DFT results

Be4Ni2Co3P (Cmmm) by r2SCAN meta-GGA -> average volume per atom 8.9 A^3/atom